compound	symmetry	system	theory	theoretical maximum gap around the Fermi energy [eV]	theoretical occupied-unoccupied gap [eV]
Al7 As4 Ga1 Sb4	Cm	tin substituting for antimony (site 4 of 4), doped with 25% tin	mBJ	0.254	0.000